Relaxed structures from a DFT study of AlI3 adsorbed on Al/Sc-terminated Al3Sc(111) precovered with 2.5 (MeCp) per nm²

They can include metastable forms and reference structures, such as a clean host or a free molecule. Learned potentials proposed many of the starting structures, and made any amorphous part.

A slab (Al85C30H35I3Sc28), relaxed in rev-vdW-DF2 with the first 56 atoms held:
181
Lattice="15.3199 0 0 -7.66 13.2674 0 0 0 30" pbc="T T F"
Sc 0 0 6
Al 7.66 0 6
Al 2.736 0.948 6
Al 10.396 0.948 6
Sc 5.471 1.895 6
Al 13.131 1.895 6
Al 0.547 2.843 6
Al 8.207 2.843 6
Al 3.283 3.791 6
Sc 10.943 3.791 6
Al -1.641 4.738 6
Al 6.019 4.738 6
Sc 1.094 5.686 6
Al 8.754 5.686 6
Al -3.83 6.634 6
Al 3.83 6.634 6
Al -1.094 7.581 6
Sc 6.566 7.581 6
Al 1.641 8.529 6
Al 9.301 8.529 6
Sc -3.283 9.477 6
Al 4.377 9.477 6
Al -0.547 10.424 6
Al 7.113 10.424 6
Al -5.471 11.372 6
Sc 2.189 11.372 6
Al -2.736 12.32 6
Al 4.924 12.32 6
Al 6.019 0.316 8.364
Al 13.678 0.316 8.364
Al 1.094 1.264 8.364
Sc 8.754 1.264 8.364
Al 3.83 2.211 8.364
Al 11.49 2.211 8.364
Sc -1.094 3.159 8.364
Al 6.566 3.159 8.364
Al 1.641 4.107 8.364
Al 9.301 4.107 8.364
Sc 4.377 5.054 8.364
Al 12.037 5.054 8.364
Al -0.547 6.002 8.364
Al 7.113 6.002 8.364
Al 2.189 6.95 8.364
Sc 9.848 6.95 8.364
Al -2.736 7.897 8.364
Al 4.924 7.897 8.364
Sc 0 8.845 8.364
Al 7.66 8.845 8.364
Al -4.924 9.793 8.364
Al 2.736 9.793 8.364
Al -2.189 10.74 8.364
Sc 5.471 10.74 8.364
Al 0.547 11.688 8.364
Al 8.207 11.688 8.364
Sc -4.377 12.636 8.364
Al 3.283 12.636 8.364
Sc 12.039 0.63 10.713
Sc 2.205 2.504 10.732
Sc 7.682 4.448 10.735
Sc -2.179 6.313 10.689
Al 8.256 7.286 10.743
Sc 3.269 8.221 10.726
Al 5.995 9.192 10.739
Sc 8.732 10.106 10.689
Sc -1.074 12.02 10.691
Al 4.404 0.611 10.835
Al -0.544 1.567 10.828
Al 7.103 1.591 10.809
Al 9.859 2.54 10.832
Al 4.943 3.464 10.827
Al 12.566 3.482 10.801
Al 0.029 4.445 10.812
Al 2.728 5.383 10.825
Al 10.422 5.392 10.849
Al 5.434 6.282 10.767
Al -4.362 8.259 10.801
Al -1.671 9.186 10.837
Al 1.047 10.079 10.768
Al -3.831 11.027 10.775
Al 3.86 11.047 10.753
Al 6.569 12.016 10.822
Al -6.042 12.914 10.806
Al 1.636 12.997 10.754
Al 0.532 7.271 10.868
Al 2.732 0.8 13.032
Al -1.617 4.698 13.042
Sc 6.566 7.602 13.024
Sc 2.18 11.373 13.04
Al 13.131 1.976 13.089
Al 8.192 2.766 13.087
Al 0.502 2.871 13.071
Al 3.332 3.865 13.094
Al 8.747 5.845 13.103
Al -3.807 6.834 13.092
Al 7.046 10.374 13.094
Al -5.373 11.285 13.132
Al -2.777 12.122 13.072
Al 0.083 13.262 13.121
Al 10.374 0.92 13.175
Al 6.016 4.792 13.18
Al 3.905 6.622 13.155
Al -1.184 7.711 13.155
Al 1.582 8.621 13.152
Al 4.373 9.489 13.246
Al 4.862 12.247 13.154
Al 9.318 8.558 13.255
Al -0.575 10.433 13.25
Sc 5.434 1.859 13.579
Sc 10.892 3.852 13.584
Sc 7.63 13.226 13.611
Sc 1.106 5.735 13.658
Sc -3.29 9.476 14.404
H 3.546 0.147 15.57
C 4.369 0.853 15.619
C 10 5.086 15.588
H 9.366 5.972 15.563
H -1.489 12.782 15.641
C 5.75 0.518 15.664
C 11.418 5.074 15.704
H -3.262 5.951 15.714
C 0.774 0.781 15.828
C 14.701 1.047 15.792
H -1.081 2.029 15.81
C 4.258 2.256 15.812
H 8.507 3.447 15.817
C 9.547 3.749 15.752
H -1.215 5.425 15.831
C -0.144 5.605 15.815
C 0.493 6.876 15.85
C 6.359 13.069 15.826
H 1.569 1.518 15.893
C 6.474 1.717 15.91
H 3.326 2.805 15.917
C 0.868 4.61 15.889
H -0.002 7.842 15.893
H 7.687 9.873 15.907
C 7.323 12.025 15.93
C -6.717 12.639 15.901
H 5.284 12.919 15.9
H 9.856 0.892 16.004
C 5.558 2.797 16.019
C 10.667 2.91 16.007
H 0.703 3.54 15.97
C 11.82 3.736 15.956
H 5.218 4.941 16.041
C 2.119 5.276 15.967
C 1.896 6.68 15.97
H 3.915 7.471 16.022
H 2.646 8.714 15.965
H -5.77 12.122 16.027
H 7.544 1.758 16.091
H 3.088 4.812 16.119
H -0.14 10.148 16.123
H 5.981 10.337 16.075
H 12.834 3.414 16.18
C 7.008 10.621 16.349
H 11.572 1.006 16.449
H 6.887 4.479 16.391
C 2.899 7.72 16.367
C 10.601 1.509 16.531
C 5.841 4.177 16.533
H 10.592 7.564 16.469
C -4.084 8.436 16.505
C -4.52 9.781 16.518
H -5.555 10.103 16.494
C -2.667 8.436 16.605
C -3.372 10.61 16.63
H -2.035 7.556 16.687
C -2.219 9.782 16.705
H -3.366 11.693 16.726
C -0.816 10.24 16.991
H -0.806 11.295 17.302
H 7.099 10.539 17.447
H 2.933 7.802 17.468
H 10.325 1.524 17.6
H 5.63 4.22 17.616
H -0.378 9.647 17.811
I 6.554 7.326 18.786
I 9.495 9.991 20.268
Al 7.533 8.558 20.704
I 6.526 8.359 22.95

A slab (Al85C30H35I3Sc28), relaxed in rev-vdW-DF2 with the first 56 atoms held:
181
Lattice="15.3199 0 0 -7.66 13.2674 0 0 0 30" pbc="T T F"
Sc 0 0 6
Al 7.66 0 6
Al 2.736 0.948 6
Al 10.396 0.948 6
Sc 5.471 1.895 6
Al 13.131 1.895 6
Al 0.547 2.843 6
Al 8.207 2.843 6
Al 3.283 3.791 6
Sc 10.943 3.791 6
Al -1.641 4.738 6
Al 6.019 4.738 6
Sc 1.094 5.686 6
Al 8.754 5.686 6
Al -3.83 6.634 6
Al 3.83 6.634 6
Al -1.094 7.581 6
Sc 6.566 7.581 6
Al 1.641 8.529 6
Al 9.301 8.529 6
Sc -3.283 9.477 6
Al 4.377 9.477 6
Al -0.547 10.424 6
Al 7.113 10.424 6
Al -5.471 11.372 6
Sc 2.189 11.372 6
Al -2.736 12.32 6
Al 4.924 12.32 6
Al 6.019 0.316 8.364
Al 13.678 0.316 8.364
Al 1.094 1.264 8.364
Sc 8.754 1.264 8.364
Al 3.83 2.211 8.364
Al 11.49 2.211 8.364
Sc -1.094 3.159 8.364
Al 6.566 3.159 8.364
Al 1.641 4.107 8.364
Al 9.301 4.107 8.364
Sc 4.377 5.054 8.364
Al 12.037 5.054 8.364
Al -0.547 6.002 8.364
Al 7.113 6.002 8.364
Al 2.189 6.95 8.364
Sc 9.848 6.95 8.364
Al -2.736 7.897 8.364
Al 4.924 7.897 8.364
Sc 0 8.845 8.364
Al 7.66 8.845 8.364
Al -4.924 9.793 8.364
Al 2.736 9.793 8.364
Al -2.189 10.74 8.364
Sc 5.471 10.74 8.364
Al 0.547 11.688 8.364
Al 8.207 11.688 8.364
Sc -4.377 12.636 8.364
Al 3.283 12.636 8.364
Sc 12.039 0.631 10.711
Sc 2.204 2.504 10.735
Sc 7.682 4.447 10.735
Sc -2.178 6.314 10.691
Al 8.253 7.286 10.737
Sc 3.271 8.222 10.727
Al 5.995 9.194 10.737
Sc 8.734 10.106 10.689
Sc -1.072 12.021 10.691
Al 4.406 0.612 10.837
Al -0.545 1.57 10.829
Al 7.101 1.591 10.807
Al 9.857 2.54 10.831
Al 4.941 3.467 10.83
Al 12.563 3.484 10.797
Al 0.029 4.446 10.813
Al 2.728 5.383 10.823
Al 5.434 6.282 10.768
Al -4.361 8.26 10.795
Al -1.671 9.189 10.829
Al 1.049 10.082 10.767
Al -3.829 11.029 10.778
Al 3.86 11.049 10.752
Al 6.57 12.016 10.818
Al -6.041 12.914 10.806
Al 1.636 12.999 10.757
Al 10.423 5.393 10.854
Al 0.534 7.271 10.866
Al 2.739 0.797 13.032
Al -1.618 4.694 13.039
Sc 6.566 7.605 13.02
Sc 2.18 11.376 13.043
Al 13.124 1.974 13.083
Al 8.192 2.765 13.085
Al 0.495 2.874 13.079
Al 3.327 3.868 13.098
Al 8.748 5.849 13.096
Al -3.799 6.849 13.094
Al -1.188 7.726 13.144
Al 1.585 8.624 13.144
Al 7.045 10.376 13.094
Al -5.37 11.283 13.139
Al -2.775 12.123 13.077
Al 4.865 12.248 13.146
Al 0.078 13.261 13.125
Al 10.373 0.925 13.178
Al 6.018 4.796 13.179
Al 3.902 6.624 13.161
Al 4.374 9.489 13.247
Al 9.322 8.563 13.253
Al -0.576 10.436 13.256
Sc 5.435 1.865 13.574
Sc 10.891 3.856 13.575
Sc 7.634 13.23 13.598
Sc 1.1 5.739 13.655
Sc -3.288 9.486 14.434
H 3.552 0.16 15.579
C 4.372 0.871 15.623
C 9.996 5.107 15.574
H 9.362 5.993 15.554
C 5.755 0.541 15.669
C 11.416 5.1 15.685
H -3.268 5.981 15.697
H -1.481 12.807 15.654
C 0.795 0.804 15.806
C -0.598 1.078 15.779
H -1.056 2.061 15.798
C 4.255 2.274 15.806
H 8.508 3.467 15.818
C 9.546 3.771 15.751
H -1.249 5.473 15.805
C -0.177 5.644 15.8
C 0.469 6.912 15.823
H -0.021 7.882 15.849
C 6.377 13.103 15.826
H 1.593 1.539 15.87
C 6.474 1.745 15.908
H 3.322 2.821 15.91
C 11.821 3.765 15.947
C 0.828 4.644 15.905
H 2.635 8.735 15.934
H 7.695 9.905 15.893
C 7.335 12.054 15.928
C -6.702 12.661 15.888
H 5.301 12.959 15.903
H 9.878 0.91 16.009
C 5.554 2.823 16.01
C 10.669 2.938 16.009
H 0.657 3.576 15.996
H 5.189 4.96 16.033
C 2.082 5.302 15.991
C 1.869 6.708 15.968
H -5.758 12.139 16.017
H 7.543 1.791 16.091
H 3.891 7.483 16.053
H -0.124 10.185 16.13
H 5.99 10.371 16.061
H 12.836 3.444 16.169
H 3.046 4.833 16.164
C 7.017 10.648 16.341
H 6.868 4.521 16.351
C 2.869 7.749 16.365
H 11.587 1.046 16.48
C 10.61 1.54 16.54
C 5.829 4.207 16.516
H 10.603 7.59 16.516
C -4.071 8.462 16.543
H -5.536 10.137 16.541
C -2.653 8.458 16.632
C -4.502 9.808 16.558
H -2.023 7.576 16.72
C -2.198 9.803 16.722
C -3.35 10.634 16.656
H -3.341 11.717 16.752
C -0.793 10.255 17.006
H -0.784 11.303 17.339
H 7.103 10.56 17.438
H 2.872 7.859 17.464
H 10.317 1.563 17.604
H 5.64 4.253 17.602
H -0.348 9.646 17.809
I 0.121 6.532 19.505
Al -0.428 7.502 21.717
I -0.832 9.937 21.888
I -0.588 6.074 23.725

A slab (Al84C30H35Sc28), relaxed in rev-vdW-DF2 with the first 56 atoms held:
177
Lattice="15.3199 0 0 -7.66 13.2674 0 0 0 25" pbc="T T F"
Sc 0 0 6
Al 7.66 0 6
Al 2.736 0.948 6
Al 10.396 0.948 6
Sc 5.471 1.895 6
Al 13.131 1.895 6
Al 0.547 2.843 6
Al 8.207 2.843 6
Al 3.283 3.791 6
Sc 10.943 3.791 6
Al -1.641 4.738 6
Al 6.019 4.738 6
Sc 1.094 5.686 6
Al 8.754 5.686 6
Al -3.83 6.634 6
Al 3.83 6.634 6
Al -1.094 7.581 6
Sc 6.566 7.581 6
Al 1.641 8.529 6
Al 9.301 8.529 6
Sc -3.283 9.477 6
Al 4.377 9.477 6
Al -0.547 10.424 6
Al 7.113 10.424 6
Al -5.471 11.372 6
Sc 2.189 11.372 6
Al -2.736 12.32 6
Al 4.924 12.32 6
Al 6.019 0.316 8.364
Al 13.678 0.316 8.364
Al 1.094 1.264 8.364
Sc 8.754 1.264 8.364
Al 3.83 2.211 8.364
Al 11.49 2.211 8.364
Sc -1.094 3.159 8.364
Al 6.566 3.159 8.364
Al 1.641 4.107 8.364
Al 9.301 4.107 8.364
Sc 4.377 5.054 8.364
Al 12.037 5.054 8.364
Al -0.547 6.002 8.364
Al 7.113 6.002 8.364
Al 2.189 6.95 8.364
Sc 9.848 6.95 8.364
Al -2.736 7.897 8.364
Al 4.924 7.897 8.364
Sc 0 8.845 8.364
Al 7.66 8.845 8.364
Al -4.924 9.793 8.364
Al 2.736 9.793 8.364
Al -2.189 10.74 8.364
Sc 5.471 10.74 8.364
Al 0.547 11.688 8.364
Al 8.207 11.688 8.364
Sc -4.377 12.636 8.364
Al 3.283 12.636 8.364
Sc 12.019 0.639 10.725
Al -0.577 1.605 10.735
Sc 2.155 2.532 10.708
Al 12.613 3.47 10.747
Sc 7.683 4.443 10.69
Al 10.391 5.416 10.745
Sc -2.195 6.322 10.695
Sc 3.297 8.193 10.721
Sc 8.77 10.137 10.729
Sc -1.087 11.993 10.699
Al 4.388 0.687 10.797
Al 7.085 1.603 10.833
Al 9.799 2.498 10.765
Al 4.936 3.448 10.756
Al -0.003 4.44 10.825
Al 2.713 5.341 10.816
Al 5.5 6.305 10.827
Al 0.546 7.253 10.832
Al 8.202 7.282 10.812
Al -4.366 8.233 10.822
Al -1.653 9.156 10.819
Al 6.034 9.152 10.819
Al 1.13 10.12 10.818
Al 3.823 11.066 10.824
Al 6.527 11.972 10.755
Al -5.966 12.974 10.751
Al -3.807 11.079 10.852
Al 1.623 12.955 10.867
Sc -0.006 0.014 13.021
Sc 10.934 3.797 13.03
Al 3.845 6.511 13.032
Al -0.498 10.365 13.029
Al 10.334 1.045 13.149
Al 0.445 2.767 13.113
Al 3.434 3.681 13.076
Al 5.985 4.559 13.074
Al -1.705 4.695 13.124
Al 8.848 5.682 13.103
Al -1.072 7.607 13.134
Al 1.598 8.507 13.11
Al 9.32 8.472 13.082
Al 4.425 9.535 13.092
Al -5.483 11.519 13.111
Al 4.994 12.302 13.139
Al -2.717 12.542 13.084
Al 7.571 0.133 13.155
Al 13.118 1.907 13.232
Al 8.181 2.856 13.242
Al 11.469 6.617 13.168
Al 7.095 10.482 13.156
Al 2.748 0.978 13.286
Sc 1.08 5.587 13.623
Sc 6.56 7.556 13.567
Sc -3.304 9.55 13.569
Sc 2.203 11.414 13.639
Sc 5.491 1.908 14.422
H 7.412 5.241 15.619
C 6.989 6.244 15.648
C -4.087 10.802 15.625
C -2.665 10.813 15.637
H -4.734 11.678 15.614
H -2.046 11.706 15.607
H 1.28 2.997 15.716
C 1.227 4.087 15.713
H 3.374 4.663 15.678
C 2.335 4.975 15.703
H 4.785 5.871 15.662
C 5.608 6.574 15.671
C 7.718 7.45 15.836
C -4.507 9.462 15.828
H -0.104 11.174 15.839
C 0.969 11.323 15.807
C 1.64 12.575 15.837
H 8.831 0.286 15.886
H 11.503 1.084 15.926
C 1.839 6.291 15.886
C 5.496 7.974 15.853
H 1.756 9.234 15.947
C -2.222 9.48 15.86
C 1.953 10.301 15.874
C 3.223 10.93 15.939
C 3.038 12.34 15.946
H -2.144 4.691 15.951
C 0.041 4.838 15.953
C 0.424 6.206 16.021
H 2.444 7.188 15.998
H 8.796 7.496 15.959
H 4.562 8.511 15.994
C 6.802 8.527 15.981
C -3.361 8.641 15.994
H 9.786 9.145 15.965
H -1.19 9.166 16.002
H 8.044 10.316 16.03
H 5.078 13.076 16.01
H 8.708 2.542 16.096
H -1.283 3.151 16.093
H -2.479 6.684 16.104
H 4.182 10.441 16.08
H 11.07 6.672 16.162
H -0.238 7.038 16.25
H 6.315 10.624 16.194
C 11.726 0.088 16.341
C -1.253 4.213 16.381
H 4.098 0.023 16.531
C 4.746 0.893 16.547
C -3.354 7.228 16.48
C 7.113 9.915 16.456
C 6.165 0.884 16.609
C 4.318 2.241 16.57
H 3.287 2.579 16.579
C 5.475 3.061 16.649
H 6.793 0 16.682
C 6.625 2.227 16.692
H 5.492 4.143 16.752
C 8.033 2.676 16.959
H 8.057 3.742 17.228
H 11.748 0.182 17.441
H -1.341 4.268 17.48
H -3.316 7.202 17.583
H 7.221 9.922 17.555
H 8.463 2.112 17.803
